Simulation summary

Calculations on Hf3Br2Cl4 (P3m1) ((0001) plane strained biaxially by -2.25%) with PET-OMat-S+D3(BJ) (machine-learned potential) yield a mean atomic volume of 21.4 A^3/atom.
With DFT-r2SCAN, we obtain for Ca4SiGeO8 (Cmmm) a mean atomic volume of 11.2 A^3/atom.
Calculations on Hg3SnSe2Br6 (C2/m) with PET-MAD-S 1.6 (machine-learned potential) yield a mean atomic volume of 32.7 A^3/atom.
Calculations on GeTa2C2Sn (I-4m2) with DFT-PBEsol yield a mean atomic volume of 17.2 A^3/atom.